Simulation summary

Sn3Cr2Ge (Amm2)
functional: r²SCAN
E_f: 0.51 eV per atom

Sn4Ge3Si3 (R3m)
functional: vdW-DF3-opt1
remark: doubtful: it includes the strain energy of another functional's geometry
E_f: 0.13 eV per atom

Nb2Al (I4/mcm)
functional: r²SCAN
lattice parameter a: 6.336 Å
lattice parameter c: 5.194 Å
ρ: 6.779 g/cm^3
mean nearest-neighbour distance: 2.682 Å
experiment: Nb2Al (P42/mnm): density = 6.87 g/cm³

Ga3ZrHf2 (Cmmm), +2.25% biaxial strain in the (001) plane, other dimensions held
functional: r²SCAN
DOS within ~0.2 eV of EF: 0.628 states/eV per atom
total energy per atom referenced to zero strain: 14.65 meV/atom
avg. in-plane stress (+ = tension): 5.451 GPa